{"compound": "MnCoAs", "space_group": "Pnma", "method": "DFT (PBE)", "heat of formation [eV per atom]": -0.2}
{"compound": "(PI4)(PO2I2)", "space_group": "P1", "method": "HSE06 hybrid DFT", "theoretical minimum direct band gap [eV]": 1.98}
{"compound": "ordered Mg0.5Cd0.5Se", "space_group": "Pmc2_1", "method": "r2SCANh", "theoretical Eg [eV]": 2.7}
{"compound": "Ba3GeTc2O9", "space_group": "P4/mmm", "method": "r2SCAN meta-GGA", "volume [A^3/atom]": 13}
{"compound": "Ti2CoH6", "space_group": "Fm-3m", "method": "r2SCAN meta-GGA", "ρ_calc [g/cm3]": 4.48, "cohesive energy (E_coh) [eV per atom]": 3.38, "DOS(EF) [per eV per atom]": 0.329}
{"compound": "BaCa2N2", "space_group": "P-3m1", "method": "r2SCAN meta-GGA", "heat of formation [eV per atom]": -0.8}
{"compound": "AgUOsO6", "space_group": "P2_1", "method": "r2SCAN meta-GGA", "ρ_calc [g/cm3]": 8.48, "cohesive energy (E_coh) [eV per atom]": 5.59}
{"compound": "Mg4Ir7As6", "space_group": "Im-3m", "method": "DFT (PBE)", "heat of formation [eV per atom]": -0.4}
{"compound": "Ca5Ti5Ge2F38", "space_group": "P-1", "method": "a learned potential, on a structure that the potential relaxed and DFT didn't", "mean atomic volume of the structure optimised with a machine-learned potential and not with DFT [A^3/atom]": 15.24, "ΔEf with both energy and relaxation from an ML potential instead of DFT [eV per atom]": -3.590, "MLIP energy above competing phases (MLIP-relaxed structure, no DFT relaxation) [meV atom⁻¹]": -2}
{"compound": "RbSiBO4", "space_group": "P31c", "method": "DFT (PBE)", "ρ_calc [g/cm3]": 3.53, "energy above the convex hull of competing phases [meV atom⁻¹]": 59, "cohesive energy (E_coh) [eV per atom]": 5.89}
{"compound": "LiCrGe2O6", "space_group": "C2/c", "method": "r2SCAN+U", "ρ_calc [g/cm3]": 4.71, "energy above the convex hull of competing phases [meV atom⁻¹]": 30}
{"compound": "TlAuSe2", "space_group": "P4/mbm", "method": "HSEsol", "theoretical Eg [eV]": 0.0}
{"compound": "HfAuAl", "space_group": "F-43m", "method": "r2SCAN meta-GGA", "volume [A^3/atom]": 20}
{"compound": "Sr2GdPd4As4", "space_group": "Pmmm", "method": "r2SCAN meta-GGA", "net magnetic moment μ [μB per atom]": 0.7}
{"compound": "EuRhB", "space_group": "P4/nmm", "method": "r2SCAN meta-GGA", "volume [A^3/atom]": 20}
{"compound": "RbCoMn3O8", "space_group": "Cm", "method": "r2SCAN+rVV10", "maximum atomic magnetic moment μ_max [μB]": 2.47, "saturation magnetisation μ_0M_s [T]": 0.00, "magnetic energy difference ΔE = E_other − EFM (lowest-energy other order) [meV per magnetic atom]": -20.3}
{"compound": "ZrMnP", "space_group": "P-62m", "method": "DFT (PBE)", "heat of formation [eV per atom]": -1.0}
{"compound": "Hg3(BO3)2", "space_group": "R-3c", "method": "r2SCANh", "theoretical minimum direct band gap [eV]": 3.97, "ρ_calc [g/cm3]": 7.82}
{"compound": "Hf4Os3Ir", "space_group": "Im-3m", "method": "DFT (PBE)", "volume [A^3/atom]": 17}
{"compound": "CeFe2Si2", "space_group": "I4/mmm", "method": "r2SCAN meta-GGA", "rigidity modulus [GPa]": 68.3, "elastic modulus [GPa]": 171}
{"compound": "TlFeF4", "space_group": "P4/mmm", "method": "r2SCAN+U fit to orders", "spin-wave bandwidth (total-energy mapping method) [meV]": 47, "Curie-Weiss temperature from energy mapping [K]": -471, "spin-wave velocity (total-energy mapping) [km s⁻¹]": 18.9, "Néel temperature in the mean-field approximation from a fit to the energies of magnetic configurations [K]": 449}
{"compound": "FeSb2O6", "space_group": "Immm", "method": "r2SCAN+U", "ρ_calc [g/cm3]": 6.07, "energy above the convex hull of competing phases [meV atom⁻¹]": 122}
{"compound": "AgBF4", "space_group": "I41/a", "method": "DFT (PBE)", "ρ_calc [g/cm3]": 4.06, "energy above the convex hull of competing phases [meV atom⁻¹]": 5, "cohesive energy (E_coh) [eV per atom]": 4.52}
{"compound": "K2ZrP2", "space_group": "Ibam", "method": "DFT (PBE)", "theoretical minimum direct band gap [eV]": 0.87}
{"compound": "Ba3TaAs3Te", "space_group": "P6_322", "system": "without spin polarization", "method": "r2SCAN meta-GGA", "volume [A^3/atom]": 34}
{"compound": "Cs2Ba(O2)2", "space_group": "Ibam", "method": "r2SCAN meta-GGA", "heat of formation [eV per atom]": -1.5}
{"compound": "Mn2NiCuSb2", "space_group": "P-4m2", "method": "DFT (PBE)", "ρ_calc [g/cm3]": 7.28, "energy above the convex hull of competing phases [meV atom⁻¹]": 60, "cohesive energy (E_coh) [eV per atom]": 3.62, "DOS(EF) [per eV per atom]": 0.35}
{"compound": "Cs2Hg2I5Br", "space_group": "C2", "system": "no spin", "method": "r2SCAN meta-GGA", "heat of formation [eV per atom]": -1.0}
{"compound": "CdMn2Cl6", "space_group": "P-31m", "method": "r2SCAN+rVV10", "ρ_calc [g/cm3]": 3.45, "energy above the convex hull of competing phases [meV atom⁻¹]": 5, "cohesive energy (E_coh) [eV per atom]": 3.38}
{"compound": "Li2CoVO4", "space_group": "R-3m", "method": "r2SCAN meta-GGA", "net magnetic moment μ [μB per atom]": 0.0}
{"compound": "MnMoF6", "space_group": "R-3", "method": "DFT (PBE)", "net magnetic moment μ [μB per atom]": 0.4}
{"compound": "BaLa2O4", "space_group": "P6_3/mmc", "method": "TASK", "theoretical Eg [eV]": 4.7}